| formula | case | method | remark | result |
|---|---|---|---|---|
| α-Al$_2$O$_3$(0001) surface without adsorbates | band of the antisymmetric deformation of CH3 bonded to Si (mixed with the umbrella of CH3 bonded to N; antisymmetric deformation of CH3 bonded to N; 5 modes per cell) at the reacting site after the step SiMe2(NMe2)2 → SiMe2(NMe2)* + NMe2*, 1.4 nm² per periodic cell | GGA-PBEsol | not checked against measurements; other bonds also changed, which the equation doesn't show; the product may have lower forms | infrared intensity (per cell, field normal to the surface) 5.3 km/mol |
| Rh(111) (clean) | band of the symmetric Rh-C stretch of CH bonded to two C and Rh (mixed with the skeletal bend at CH bonded to two C and Rh; 2 modes per cell) at the reacting site after the step RuCp2 → Ru(C5H5)* + C5H5*, 1.0 nm² per periodic cell | GGA-PBEsol | not checked against measurements; the product may have lower forms | infrared intensity (per cell, field normal to the surface) 0.2 km/mol |
| (101)-oriented alpha-cristobalite SiO$_2$ with 4.9 Q3 Si-OH surface sites per nm² | band of the Hf-S stretch of SH bonded to Hf (mixed with the torsion of SH bonded to Hf; one mode per cell) at the reacting site after the step O-HfBr3* + H2S → O-HfBr2(SH)* + HBr (earlier: HfBr4 binds at O-H and loses Br as HBr), 1.6 nm² per periodic cell | r2SCAN+rVV10 | not checked against measurements; the product may have lower forms; less sure, as it couples to atoms that were held | infrared intensity (per cell, field normal to the surface) 0.1 km/mol |
| β-Si$_3$N$_4$(0001) surface terminated with 6.0 NH$_2$ and 6.0 NH per nm² | band of the rock of CH2 bonded to C and N (mixed with the rock of CH3 bonded to C; the lower in wavenumber of 2 such; one mode per cell) at the reacting site before the step N-Hf(NH2)(NEtMe)2* + NH3 → N-Hf(NH2)2(NEtMe)* + HNEtMe (earlier: Hf(NEtMe)4 binds at N-H and loses NEtMe as HNEtMe, then NH3 replaces the grafted group's NEtMe with NH2, releasing HNEtMe), 1.5 nm² per periodic cell | GGA-PBEsol | not checked against measurements; rough, from few k-points | infrared intensity (per cell, summed over both in-plane directions) 0.4 km/mol |